DFT results

r²SCAN+rVV10 run on In2GePo (I-42d) finished: shortest In–Ge distance = 2.61 Å, shortest In–Po distance = 3.00 Å
r²SCAN+U+rVV10 run on triclinic Cl₇Mo₂O₂Tl (No. 2) finished: elastic tensor component C45 = 1.7 GPa, elastic tensor component C46 = -1.2 GPa, elastic tensor component C56 = -3.9 GPa
r2SCAN run on Sc5Ti3N8 (R-3m) finished: mean Bader atomic volume of scandium = 8.5 Å^3, mean Bader atomic volume of titanium = 7.9 Å^3, mean Bader atomic volume of nitrogen = 12.8 Å^3
r2SCAN run on Au5Zn (P4/mmm) finished: shortest Au–Zn distance = 2.72 Å, first-neighbor distance r(Au–Au) = 2.91 Å